* CaAuSb (P63mc), +1.6% biaxial strain in the (10-10) plane: LAK electronic DOS in a window of about ±0.2 eV centered on the Fermi energy 0.048 states/eV per atom